First-principles data

O hopping along O-Si⁴⁺-O in amorphous SiO2, model A (around 79: Si-O-Si 137° and 138°) at -3.0% strain
functional: PET-MAD (a learned potential)
reaction energy of the hop: -0.0497 eV
migration energy: 1.15 eV